Calculated properties

Calculations on Cu₂CdZnO₄ (space group Pm) with AM05 yield a magnetic moment of 0.00 μB/atom.

With PBE+U, we obtain for Mg₂Mn₉ZnO₁₆ (space group C2) a magnetic moment of 0.18 μB/atom.